[r2SCAN+rVV10] V_O near the amorphous-Al₂O₃/SnO(001) interface, distance to interface 2 = 6.1 Å, in a-Al₂O₃, Al coordination number 3 (remark: one site in one model; one charge is only metastable; not converged with the cell's size; the same calculation in HSE06 missed its lab check): ε(+1/0) − E_VBM, SnO = -0.11 eV